We ran r²SCAN+rVV10 on Ag(001) on B2O3(01−11) (trigonal boria structure) and found that its separation between the metal and substrate slabs is 2.58 angstrom.
When TiAl(101) on RuO2(110) (rutile structure) is calculated with r²SCAN+rVV10, the separation between the metal and substrate slabs is 0.85 angstrom.
We ran r²SCAN+rVV10 on BN(0001) (layered boron nitride structure) with an Ag(001) overlayer and found that its separation between the metal and substrate slabs is 3.39 angstrom.
When KCl(001) (rock salt type) with a Cr(110) overlayer is calculated with r²SCAN+rVV10, the separation between the metal and substrate slabs is 2.43 angstrom.
We ran r²SCAN+rVV10 on YAlO<sub>3</sub>(010) (orthorhombic perovskite type) with an Al<sub>3</sub>Sc(111) overlayer and found that its separation between the metal and substrate slabs is 1.66 angstrom.
We ran r²SCAN+rVV10 on PtCoO<sub>2</sub>(01−12) (delafossite type) with an Al(111) overlayer and found that its separation between the metal and substrate slabs is 1.58 angstrom.
We ran r²SCAN+rVV10 on Sn-terminated CaSnO<sub>3</sub>(010) (orthorhombic perovskite type) with a Ni(001) overlayer and found that its separation between the metal and substrate slabs is 1.61 angstrom.
We ran r²SCAN+rVV10 on Pt(001) on NaTaO3(120) (orthorhombic perovskite structure) and found that its separation between the metal and substrate slabs is 1.92 angstrom.
When HfO<sub>2</sub>(210) (polar orthorhombic hafnia structure) with a Mo(110) overlayer is calculated with r²SCAN+rVV10, the separation between the metal and substrate slabs is 1.50 angstrom.
We ran r²SCAN+rVV10 on Ca-terminated CaTiO<sub>3</sub>(010) (orthorhombic perovskite type) with an Os(0001) overlayer and found that its separation between the metal and substrate slabs is 2.50 angstrom.
When HfSiO<sub>4</sub>(100) (zircon type) with a Ca(001) overlayer is calculated with r²SCAN+rVV10, the separation between the metal and substrate slabs is 1.47 angstrom.
We ran r²SCAN+rVV10 on LiGaO<sub>2</sub>(010) (β-NaFeO2 type) with a Pd(111) overlayer and found that its separation between the metal and substrate slabs is 2.07 angstrom.
When SrF<sub>2</sub>(111) (fluorite type) with a Ta(110) overlayer is calculated with r²SCAN+rVV10, the separation between the metal and substrate slabs is 2.30 angstrom.
We ran r²SCAN+rVV10 on Si<sub>3</sub>N<sub>4</sub>(0001) (β-silicon nitride structure) with an Ir(111) overlayer and found that its separation between the metal and substrate slabs is 1.73 angstrom.
We ran r²SCAN+rVV10 on NaCl(001) (rock salt type) with a Pt(001) overlayer and found that its separation between the metal and substrate slabs is 2.66 angstrom.
When WO<sub>3</sub>(001) (monoclinic tungsten trioxide type) with a Pd(001) overlayer is calculated with r²SCAN+rVV10, the separation between the metal and substrate slabs is 1.65 angstrom.
When Pb-terminated PbTiO<sub>3</sub>(100) (tetragonal perovskite type) with a Nb(110) overlayer is calculated with r²SCAN+rVV10, the separation between the metal and substrate slabs is 2.32 angstrom.
We ran r²SCAN+rVV10 on BaWO<sub>4</sub>(101) (scheelite type) with an Au(111) overlayer and found that its separation between the metal and substrate slabs is 2.64 angstrom.
When ZrO<sub>2</sub>(210) (polar orthorhombic hafnia structure) with an Ag(001) overlayer is calculated with r²SCAN+rVV10, the separation between the metal and substrate slabs is 2.00 angstrom.
We ran r²SCAN+rVV10 on MoSi-terminated Mo<sub>3</sub>Si(001) (A15 type) with a Ti(0001) overlayer and found that its separation between the metal and substrate slabs is 2.09 angstrom.
We ran r²SCAN+rVV10 on Pd-terminated PdCoO<sub>2</sub>(0001) (delafossite type) with a Sb(0001) overlayer and found that its separation between the metal and substrate slabs is 2.00 angstrom.
When Al<sub>2</sub>SiO<sub>5</sub>(101) (andalusite type) with a Pd(001) overlayer is calculated with r²SCAN+rVV10, the separation between the metal and substrate slabs is 1.56 angstrom.
When LiTaO<sub>3</sub>(11−20) (lithium niobate type) with a Ga(010) overlayer is calculated with r²SCAN+rVV10, the separation between the metal and substrate slabs is 1.62 angstrom.
When C(111) (diamond structure) with a Ti(0001) overlayer is calculated with r²SCAN+rVV10, the separation between the metal and substrate slabs is 1.75 angstrom.
We ran r²SCAN+rVV10 on La<sub>2</sub>O<sub>3</sub>(0001) (A-type sesquioxide type) with a Nb(110) overlayer and found that its separation between the metal and substrate slabs is 1.45 angstrom.
We ran r²SCAN+rVV10 on Ta<sub>3</sub>N<sub>5</sub>(110) (pseudobrookite type) with a Sb(0001) overlayer and found that its separation between the metal and substrate slabs is 2.44 angstrom.
When CaF<sub>2</sub>(110) (fluorite type) with an Ag(001) overlayer is calculated with r²SCAN+rVV10, the separation between the metal and substrate slabs is 2.71 angstrom.
We ran r²SCAN+rVV10 on Cu(111) on ZnO(11−20) (wurtzite structure) and found that its separation between the metal and substrate slabs is 2.05 angstrom.
We ran r²SCAN+rVV10 on SnO<sub>2</sub>(101) (rutile type) with a Ni(001) overlayer and found that its separation between the metal and substrate slabs is 1.37 angstrom.
When Ni(001) on LiCl(110) (rock salt structure) is calculated with r²SCAN+rVV10, the separation between the metal and substrate slabs is 2.24 angstrom.
When Cu(001) on SrSnO3(001) (orthorhombic perovskite structure) is calculated with r²SCAN+rVV10, the separation between the metal and substrate slabs is 1.49 angstrom.
We ran r²SCAN+rVV10 on CuZn(110) on HfSiO4(100) (zircon structure) and found that its separation between the metal and substrate slabs is 1.90 angstrom.